orthorhombic Hf2TaNbGe2 [Immm, orthorhombic], (100) face, 3.8 Å film
functional: HSE06
remark: doubtful: it includes the strain energy of another functional's geometry
surface energy: 2.5 J m-2

orthorhombic MnGa2SbO8 [Cmmm, orthorhombic], point defect Si_Ga, 1 in 4
functional: PBEsol
mean density of states in a window of roughly ±0.4 eV centred on E_F: 0.207 states/eV per atom
spin polarisation in the vicinity of the Fermi level: 71.55 %
cell spin magnetic moment: 5.025 μ_B
largest on-site spin moment: 2.331 μ_B

orthorhombic Ni4ZnO5 [Immm, orthorhombic], (001) face, 7.3 Å film
functional: HSE06
remark: not the ground state; doubtful
E_vac − E_CBM: 3.5 eV

monoclinic CrWN2 [Cm, monoclinic], vanadium replacing Cr, 1 in 8
functional: SOGGA
mean density of states in a window of roughly ±0.4 eV centred on E_F: 0.471 states/eV per atom
spin polarisation in the vicinity of the Fermi level: 1.22 %
cell spin magnetic moment: 1.309 μ_B
largest on-site spin moment: 2.388 μ_B

orthorhombic VBr2I [Cmcm, orthorhombic], neutral point defect v_Br, 32-atom cell, from the pure elements
functional: r2SCAN+D3(BJ)-ATM
E_f: 2.0 eV

CaZnAsH [R-3m], (11-20) surface, 6.1 Å film
functional: HSE06
surface energy: 0.7 J m-2

trigonal Ti2NbRu6Al3 [P-3m1, trigonal], (10-10) face, 11.1 Å film
functional: PBEsol
mean density of states in a window of roughly ±0.2 eV centred on E_F: 0.481 states/eV per atom

hexagonal NbMoRuC [P-6m2, hexagonal], (11-20) face, 7.5 Å film
functional: PBEsol
mean density of states in a window of roughly ±0.2 eV centred on E_F: 0.776 states/eV per atom

cubic NbW2Mo [Fm-3m, cubic]
functional: r2SCAN
a-axis lattice constant: 6.383 Å
mass density: 14.21 g/cc
avg. NN distance r_NN: 2.764 Å
separation of the closest pair of atoms: 2.764 Å

Y6ZnGeN8 [P-42m], neutral N vacancy (next to 1 Ge), 32-atom cell
functional: HSE06
calculated HOMO-LUMO energy gap ΔE_HL: 0.594 eV
cell spin magnetic moment: 1 μ_B
largest on-site spin moment: 0.069 μ_B

orthorhombic InAl3As4 [I2_12_12_1, orthorhombic]
functional: r2SCAN
calculated maximum gap around the Fermi energy: 1.779 eV
calculated HOMO-LUMO energy gap ΔE_HL: 1.779 eV

tetragonal RuFe2Al3 [P4/mmm, tetragonal], (110) face, 4.1 Å film
functional: PBEsol+SOC
surface energy: 2.2 J m-2

monoclinic MgNi2O4 [C2/m, monoclinic], point defect Ge_Ni (site 1 of 3), 1 in 8
functional: PBEsol
spin polarisation in the vicinity of the Fermi level: 79.19 %
cell spin magnetic moment: 8 μ_B
largest on-site spin moment: 1.254 μ_B

Pd12CuSb3 [P4/mmm], neutral Sb-on-Pd antisite (site 4 of 5), 32-atom cell, from the pure elements
functional: BEEF-vdW
remark: doubtful: it includes the strain energy of another functional's geometry
E_f: 0.2 eV

tetragonal AISe, (110) face, 6.4 Å film
functional: r2SCAN
ionization potential: 5.9 eV

trigonal AlIn2Si3C3N3 [P31m, trigonal]
functional: PBEsol
V/N: 12 Å^3/atom

HgZn2S3 [P3m1], (11-20) surface, 9.7 Å film
functional: PBEsol
ionization potential: 5.8 eV

monoclinic Y2TaNbO8 [Cm, monoclinic], point defect Mo_Ta, 1 in 4
functional: r2SCAN
cell spin magnetic moment: 1 μ_B
largest on-site spin moment: 0.505 μ_B

Y3TaO7 [Cmcm], Hf substituting for Ta, 1 in 4
functional: LDA
remark: doubtful
cell spin magnetic moment: 0.142 μ_B
largest on-site spin moment: 0.052 μ_B

monoclinic In8N3Sb5 [Cm, monoclinic]
functional: r2SCAN
a-axis lattice constant: 7.272 Å
lattice constant b: 4.198 Å
c lattice constant: 28.47 Å

Au2Cu13 [P-1], (001) surface, 11.0 Å film
functional: PBEsol
mean density of states in a window of roughly ±0.2 eV centred on E_F: 0.325 states/eV per atom

tetragonal Sr8ZnBi5 [I-4, tetragonal], neutral point defect Bi_i, 28-atom cell
functional: HSE06
remark: doubtful: a label or description may not fit the structure that was computed
mean density of states in a window of roughly ±0.4 eV centred on E_F: 0.183 states/eV per atom

trigonal In4N3As [P3m1, trigonal], (11-20) face, 3.7 Å film
functional: PBEsol
E_vac − E_CBM: 4.0 eV

hexagonal SrZn2 [P6/mmm, hexagonal], (11-20) face, 11.1 Å film
functional: PET-OMAD-S (machine-learned potential)
surface energy: 0.7 J m-2

hexagonal Ti6VSb2 [P-62m, hexagonal], neutral point defect v_Ti (13-fold site), 27-atom cell
functional: HSE06
mean density of states in a window of roughly ±0.4 eV centred on E_F: 0.669 states/eV per atom

tetragonal RuNi4 [I4/m, tetragonal], (110) face, 7.9 Å film
functional: PBEsol
surface energy: 2.8 J m-2

hexagonal Hf6PdRhCo2Cu2Al6 [P-6, hexagonal]
functional: MACE-MPA-0 (machine-learned potential)
bulk modulus K: 146 GPa

tetragonal CaAu2Si2 [I4/mmm, tetragonal], neutral point defect V_Au, 25-atom cell, from the pure elements
functional: rev-vdW-DF2
remark: doubtful: it includes the strain energy of another functional's geometry
E_f: 0.9 eV

rhombohedral In5Ga2P6As [R3m, rhombohedral], point defect Cd_Ga (next to 4 P), 1 in 6
functional: r2SCAN
calculated maximum gap around the Fermi energy: 0.513 eV
calculated HOMO-LUMO energy gap ΔE_HL: 0.000 eV

cubic CaCu7O12 [Im-3, cubic], neutral point defect N_i, 40-atom cell, from the pure elements
functional: PET-OMAD-S (machine-learned potential)
E_f: 1.6 eV

monoclinic Ga2SSe2 [Cm, monoclinic]
functional: PBEsol
remark: doubtful: it relaxed to a cell whose proportions differ from the given one's by over 8%
isotropic shear modulus μ (Hill approximation): 21.10 GPa
E_Hill: 52.06 GPa
Poisson's ratio from the Hill-averaged bulk and shear moduli: 0.233
longitudinal sound speed in the polycrystalline material: 3.623 km/s
transverse elastic wave velocity in the polycrystal: 2.136 km/s
θ_D^el: 245.5 K

trigonal Hf6PtTe2 [P31m, trigonal], neutral point defect Hf_Te, 27-atom cell
functional: r2SCAN
mean density of states in a window of roughly ±0.4 eV centred on E_F: 0.626 states/eV per atom